First-principles data

With DFT (r2SCAN), we obtain for B on W's site in amorphous WN (mean over sites) (remark: not checked against measurements; a learned potential made the glass; some hops differ from the host atom's; only 1 site gave a value; sites were chosen for an easy hop of the host's atom) a vacancy-mechanism activation energy referenced to W self-diffusion, ΔEm − Eb with Eb positive for attraction of 1.18 eV.

With PBEsol on r2SCAN geometries, we obtain for substitutional Bi on the W site in amorphous W50Si20N30 (arithmetic mean over sites) (remark: not checked against measurements; a learned potential made the glass; other atoms move most in some hops; some hops differ from the host atom's; only 1 site gave a value; sites were chosen for an easy hop of the host's atom) a vacancy-mechanism activation energy referenced to W self-diffusion, ΔEm − Eb with Eb positive for attraction of -2.95 eV.